Simulation summary

* TaTi3 (space group Pmm2): DFT (r2SCAN) absorption cross section per unit volume of a small sphere in water from 400 to 700 nm 12 μm²/μm³, absorption cross section per unit volume of a small sphere in water from 700 to 1350 nm 4.7 μm²/μm³
* Cu4Sc3Ge2 (space group P-62m): DFT (r2SCAN) absorption cross section per unit volume of a small sphere in water from 400 to 700 nm 16 μm²/μm³, absorption cross section per unit volume of a small sphere in water from 700 to 1350 nm 6.4 μm²/μm³
* GaRh2Y6 (space group Immm): DFT (r2SCAN) absorption cross section per unit volume of a small sphere in water from 400 to 700 nm 18 μm²/μm³, absorption cross section per unit volume of a small sphere in water from 700 to 1350 nm 5.1 μm²/μm³
* TiScAs2 (space group R-3m): DFT (r2SCAN) absorption cross section per unit volume of a small sphere in water from 400 to 700 nm 13 μm²/μm³, absorption cross section per unit volume of a small sphere in water from 700 to 1350 nm 7.5 μm²/μm³
* PtZnBa2O6 (space group Fm-3m): DFT (r2SCAN) absorption cross section per unit volume of a small sphere in water from 400 to 700 nm 8.5 μm²/μm³, absorption cross section per unit volume of a small sphere in water from 700 to 1350 nm 8.5 μm²/μm³
* CaIrGaAl (space group Cmc21): DFT (r2SCAN) absorption cross section per unit volume of a small sphere in water from 400 to 700 nm 24 μm²/μm³, absorption cross section per unit volume of a small sphere in water from 700 to 1350 nm 6.0 μm²/μm³
* YNiSb (space group P63mc): DFT (r2SCAN) absorption cross section per unit volume of a small sphere in water from 400 to 700 nm 13 μm²/μm³, absorption cross section per unit volume of a small sphere in water from 700 to 1350 nm 2.2 μm²/μm³
* Sn4Co (space group Fdd2): DFT (r2SCAN) absorption cross section per unit volume of a small sphere in water from 400 to 700 nm 9.1 μm²/μm³, absorption cross section per unit volume of a small sphere in water from 700 to 1350 nm 3.4 μm²/μm³
* Al3Ag2Y2 (space group C2/m): DFT (r2SCAN) absorption cross section per unit volume of a small sphere in water from 400 to 700 nm 18 μm²/μm³, absorption cross section per unit volume of a small sphere in water from 700 to 1350 nm 5.9 μm²/μm³
* SnLa3O (space group C2/m): r2SCAN+rVV10 absorption cross section per unit volume of a small sphere in water from 400 to 700 nm 21 μm²/μm³, absorption cross section per unit volume of a small sphere in water from 700 to 1350 nm 7.4 μm²/μm³
* Sc4MgC2Te (space group P-6m2): DFT (r2SCAN) absorption cross section per unit volume of a small sphere in water from 400 to 700 nm 20 μm²/μm³, absorption cross section per unit volume of a small sphere in water from 700 to 1350 nm 10 μm²/μm³
* TiNiZn2 (space group F-43m): DFT (r2SCAN) absorption cross section per unit volume of a small sphere in water from 400 to 700 nm 13 μm²/μm³, absorption cross section per unit volume of a small sphere in water from 700 to 1350 nm 4.8 μm²/μm³